Simulation summary

| Compound | Symmetry | Theory | Remark | Result |
|---|---|---|---|---|
| ordered Ga0.8Al0.2Bi | Cm | AM05 | - | DOS within ~0.4 eV of EF 0.081 states/eV per atom |
| ZrScBC2 | Cmcm | DFT-LDA | doubtful: it includes the strain energy of another functional's geometry | E_form -0.7 eV per atom |